DFT results

transition-state theory on rev-vdW-DF2//r²SCAN+rVV10 gives the reaction O-GaMe2* + H2O → O-GaMe(OH)* + CH4 (co-reactant's ligand exchange; following O-H* + GaMe3 → O-GaMe2* + CH4; the grafted Ga is bonded to one O and one OH of the surface) on hydroxylated α-cristobalite SiO2(101) with 4.9 single silanols per nm² (1.63 nm² simulation cell) (remark: r2SCAN+rVV10 missed its lab check on barriers) a log10(rate/s⁻¹) per free site from the gas at 1 Torr, 100 °C of -2.2, a log10(rate/s⁻¹) per free site from the gas at 1 Torr, 200 °C of -1.5, a log10(rate/s⁻¹) per free site from the gas at 1 Torr, 300 °C of -1.0, a log10(rate/s⁻¹) per free site from the gas at 1 Torr, 400 °C of -0.7, a log10[k(100 °C)/s⁻¹], starting from the adsorbed state of -1.9 and a log10[k(200 °C)/s⁻¹], starting from the adsorbed state of 0.9.
transition-state theory on rev-vdW-DF2//r²SCAN+rVV10 predicts that the reaction AsH3(g) + H* → AsH2* + H2(g) (exchange with a surface group; the two bonds swap partners) at a surface Si atom on hydrogen-passivated silicon (110) surface (1.25 nm² simulation cell) (remark: not checked against measurements) has a log10(rate/s⁻¹) per free site from the gas at 1 Torr, 400 °C of -10.3, a log10(rate/s⁻¹) per free site from the gas at 1 Torr, 600 °C of -7.2, a log10(rate/s⁻¹) per free site from the gas at 1 Torr, 800 °C of -5.2 and a log10(rate/s⁻¹) per free site from the gas at 1 Torr, 1000 °C of -3.8.
transition-state theory on RPBE//r²SCAN+rVV10 gives the etch step F2(g) → F (on a further Si and a further Ge) + F (on its neighbour Ge), with the surface's Si-Ge parted (the first reaction of F2 near the Ge-Ge back bond of (*Ge)2(*SiF)GeF) on Si0.5Ge0.5(100)-(2×1) with one F per dimer atom (in-plane supercell area: 1.22 nm2) (remark: r2SCAN+rVV10 missed its lab check on barriers; another bond may react more easily; one random arrangement of the alloy) a log10(rate/s⁻¹) per free site, from the gas at 1 Torr and 25 °C of -2.1, a log10(rate/s⁻¹) per free site, from the gas at 1 Torr and 250 °C of 0.1 and a log10(rate/s⁻¹) per free site, from the gas at 1 Torr and 600 °C of 1.5.
transition-state theory on rev-vdW-DF2//r²SCAN+rVV10 predicts that the reaction N-GaEt2* + NH3 → N-GaEt(NH2)* + C2H6 (co-reactant's ligand exchange; following N-H* + GaEt3 → N-GaEt2* + C2H6; the grafted Ga is bonded to one N and one NH2 of the surface) on β-Si3N4(0001) bearing 6.0 NH2 groups and 6.0 NH groups per nm² (1.50 nm² simulation cell) (remark: r2SCAN+rVV10 missed its lab check on barriers) has a log10(rate/s⁻¹) per free site from the gas at 1 Torr, 100 °C of -10.2, a log10(rate/s⁻¹) per free site from the gas at 1 Torr, 200 °C of -7.3, a log10(rate/s⁻¹) per free site from the gas at 1 Torr, 300 °C of -5.3, a log10(rate/s⁻¹) per free site from the gas at 1 Torr, 400 °C of -3.9, a log10[k(100 °C)/s⁻¹], starting from the adsorbed state of -5.3 and a log10[k(200 °C)/s⁻¹], starting from the adsorbed state of -1.3.